Q: What does MACE-MPA-0 (machine-learned potential) give for C6Mo3VW2 (#156)?
A: The single-crystal elastic constant C44 is 155.0 GPa, the Poisson's ratio ν_H in the Hill approximation is 0.301, the polycrystalline P-wave velocity is 7.876 km/s, the isotropic aggregate V_S is 4.202 km/s and the Debye temperature from elastic constants is 646.1 K.

Q: What does PET-OMAD-S (machine-learned potential) give for GeS (#160)?
A: The single-crystal elastic constant C44 is 50.40 GPa, the Poisson's ratio ν_H in the Hill approximation is 0.244, the polycrystalline P-wave velocity is 4.561 km/s, the isotropic aggregate V_S is 2.653 km/s and the Debye temperature from elastic constants is 325.6 K.

Task: estimate the PET-MAD-S 1.6 (machine-learned potential) result for BaPbPt (#187).
Answer: single-crystal elastic constant C44 22.04 GPa and Poisson's ratio ν_H in the Hill approximation 0.387

Task: estimate the Tersoff (force field) result for Ge5Si9 (R3m).
Answer: single-crystal elastic constant C44 49.42 GPa, Poisson's ratio ν_H in the Hill approximation 0.245, estimated Vickers hardness (empirical correlation) 8.312 GPa, polycrystalline P-wave velocity 6.827 km/s, isotropic aggregate V_S 3.969 km/s and Debye temperature from elastic constants 475.9 K

Task: estimate the SevenNet-l3i5 (machine-learned potential) result for Ti3V3C4Si2 (P3m1).
Answer: single-crystal elastic constant C44 99.57 GPa, Poisson's ratio ν_H in the Hill approximation 0.301, polycrystalline P-wave velocity 8.097 km/s, isotropic aggregate V_S 4.319 km/s and Debye temperature from elastic constants 640.7 K

Q: What does MACE-MPA-0 (machine-learned potential) give for hexagonal close-packed Rb?
A: The single-crystal elastic constant C44 is 0.72 GPa.

Task: estimate the SevenNet-l3i5 (machine-learned potential) result for Al2C4Mo3Ti3 (#156).
Answer: single-crystal elastic constant C44 76.88 GPa, Poisson's ratio ν_H in the Hill approximation 0.316, polycrystalline P-wave velocity 7.094 km/s, isotropic aggregate V_S 3.679 km/s and Debye temperature from elastic constants 527.1 K

Task: estimate the PET-MAD-S 1.6 (machine-learned potential) result for C2TaY (#166).
Answer: single-crystal elastic constant C44 163.5 GPa, Poisson's ratio ν_H in the Hill approximation 0.200, polycrystalline P-wave velocity 6.411 km/s, isotropic aggregate V_S 3.928 km/s and Debye temperature from elastic constants 544.9 K

Task: estimate the r2SCAN+rVV10 result for AlBi2Ga (#115) (remark: doubtful).
Answer: single-crystal elastic constant C44 25.60 GPa, Poisson's ratio ν_H in the Hill approximation 0.301, polycrystalline P-wave velocity 3.303 km/s, isotropic aggregate V_S 1.761 km/s and Debye temperature from elastic constants 185.0 K

Task: estimate the MACE-MPA-0 (machine-learned potential) result for H4InTh2 (#140).
Answer: single-crystal elastic constant C44 54.80 GPa, Poisson's ratio ν_H in the Hill approximation 0.265, polycrystalline P-wave velocity 4.236 km/s, isotropic aggregate V_S 2.394 km/s and Debye temperature from elastic constants 327.5 K

Q: What does PBEsol give for InGaAl2Sb4 (R3m)?
A: The single-crystal elastic constant C44 is 23.35 GPa.

Task: estimate the PBEsol result for Fe4Co3Pt (Im-3m).
Answer: single-crystal elastic constant C44 142.1 GPa and highest spin moment of any atom 2.751 Bohr magnetons

Measurements on HfN (Fm-3m) find a C44 of 150 GPa (rock salt), a Poisson's ratio of 0.25 (cubic) and a Debye temperature of 291 K (NaCl type, 298 K, diffraction, X-ray Debye-Waller factors).
Task: estimate the PBE result for rock-salt HfN.
Answer: single-crystal elastic constant C44 110.7 GPa, Poisson's ratio ν_H in the Hill approximation 0.264, polycrystalline P-wave velocity 5.860 km/s, isotropic aggregate V_S 3.319 km/s and Debye temperature from elastic constants 486.7 K

Task: estimate the SevenNet-0 (machine-learned potential) result for Ga2PAs (P3m1).
Answer: single-crystal elastic constant C44 26.45 GPa, Poisson's ratio ν_H in the Hill approximation 0.310, estimated Vickers hardness (empirical correlation) 4.351 GPa, polycrystalline P-wave velocity 4.781 km/s, isotropic aggregate V_S 2.507 km/s and Debye temperature from elastic constants 296.9 K

Task: estimate the PET-OMat-S (machine-learned potential) result for As6Nb5 (#193).
Answer: single-crystal elastic constant C44 65.04 GPa, Poisson's ratio ν_H in the Hill approximation 0.287, polycrystalline P-wave velocity 4.529 km/s, isotropic aggregate V_S 2.474 km/s and Debye temperature from elastic constants 307.6 K

Q: What does PET-MAD-S 1.6 (machine-learned potential) give for rutile-type H2Mg?
A: The single-crystal elastic constant C44 is 39.63 GPa, the Poisson's ratio ν_H in the Hill approximation is 0.221, the polycrystalline P-wave velocity is 8.221 km/s, the isotropic aggregate V_S is 4.920 km/s and the Debye temperature from elastic constants is 752.5 K.